Simulation summary

cubic SrCaAl₄ (F4̄3m); r2SCAN; net magnetic moment 0.0 μB per atom
hexagonal aluminum iodate (P6₃); HSE06; net magnetic moment 0.0 μB per atom
monoclinic RbNb₂PS₁₀ (Pc); HSEsol; net magnetic moment 0.0 μB per atom
monoclinic Y₂Ir₂Sn (C2/c); r2SCAN+rVV10; net magnetic moment 0.0 μB per atom
rhombohedral potassium metaborate (R3̄c); r2SCAN+rVV10; net magnetic moment 0.0 μB per atom
triclinic Fe₁₄O₁₅ (P1̄); r2SCAN+U; net magnetic moment 0.0 μB per atom
rhombohedral Ga₄C₃ (R3̄m); r2SCAN; net magnetic moment 0.0 μB per atom
cadmium metagermanate ilmenite (R3̄); rev-vdW-DF2; net magnetic moment 0.0 μB per atom
orthorhombic Ho₃S₄ (Cmmm); r2SCAN (remark: 4f moments left out); net magnetic moment 0.0 μB per atom
alpha-quartz-type gallium arsenate; HSE06; net magnetic moment 0.0 μB per atom
trigonal Na₂TlCl₃ (P3̄m1); optB86b-vdW; net magnetic moment 0.0 μB per atom
delafossite silver aluminate (R3̄m); r2SCAN; net magnetic moment 0.0 μB per atom